First-principles data

Ti6GaAs (P-6m2), +2% biaxial strain in the (0001) plane
functional: LDA
density of states within about 0.2 eV of the Fermi energy: 0.937 states/eV per atom

HfTi2N3 (I4/mmm)
functional: LAK
density of states within about 0.2 eV of the Fermi energy: 0.376 states/eV per atom